Computed values

Q: What does r2SCAN give for tetragonal Zn2Mn (I4/mmm, no. 139)?
A: The nearest neighbours (Zn–Zn) is 2.67 Å and the nearest neighbours (Mn–Zn) is 2.70 Å.

Q: What does r2SCAN give for tetragonal TaHf4C5 (I4/m, no. 87)?
A: The nearest neighbours (Ta–C) is 2.26 Å and the nearest neighbours (Hf–C) is 2.30 Å.

Task: estimate the r²SCAN+rVV10 result for monoclinic PaNaK2Se4 (P2/m, no. 10).
Answer: nearest neighbours (Pa–Se) 2.69 Å, nearest neighbours (Na–Se) 2.96 Å and nearest neighbours (K–Se) 3.19 Å

Q: What does r²SCAN+rVV10 give for monoclinic PaBaBr6 (C2/m, no. 12)?
A: The nearest neighbours (Pa–Br) is 2.78 Å and the nearest neighbours (Ba–Br) is 3.19 Å.

Task: estimate the r²SCAN+rVV10 result for orthorhombic FeAt2 (Ibam, no. 72).
Answer: nearest neighbours (Fe–At) 2.70 Å

Task: estimate the r2SCAN result for RuPd4Al5 (P4/mmm).
Answer: nearest neighbours (Ru–Al) 2.56 Å and nearest neighbours (Pd–Al) 2.62 Å

Task: estimate the r2SCAN result for tetragonal PtPd2LaP (P4/nmm, no. 129).
Answer: nearest neighbours (Pt–P) 2.32 Å, nearest neighbours (Pd–P) 2.40 Å and nearest neighbours (La–Pt) 3.01 Å

Q: What does r²SCAN+U give for TlFe2SnO6 (P1)?
A: The nearest neighbours (Fe–O) is 1.98 Å, the nearest neighbours (Sn–O) is 2.04 Å and the nearest neighbours (Tl–O) is 2.16 Å.

Task: estimate the r2SCAN result for orthorhombic GaRu5Sc6 (Immm, no. 71).
Answer: nearest neighbours (Sc–Ru) 2.74 Å and nearest neighbours (Sc–Ga) 2.84 Å

Task: estimate the r2SCAN result for rhombohedral TiSc3Ag3S8 (R-3m, no. 166).
Answer: nearest neighbours (Ti–S) 2.47 Å, nearest neighbours (Sc–S) 2.58 Å and nearest neighbours (Ag–S) 2.77 Å

Q: What does r2SCAN give for Sc3HfZr4 (Pmm2)?
A: The nearest neighbours (Sc–Hf) is 2.91 Å, the nearest neighbours (Sc–Sc) is 2.93 Å, the nearest neighbours (Hf–Zr) is 2.97 Å and the nearest neighbours (Sc–Zr) is 3.05 Å.

Task: estimate the r2SCAN result for monoclinic AuSb2Se (C2/m, no. 12).
Answer: nearest neighbours (Au–Sb) 2.81 Å and nearest neighbours (Sb–Se) 2.99 Å